PET-OMAD-S (machine-learned potential) gives the Ti-Ga-Sn compound Ti$_{4}$GaSn (#187) (ε$_{biax}$ = -3% in the (11$\bar{2}$0) plane) an atomic volume of 16.1 A^3/atom.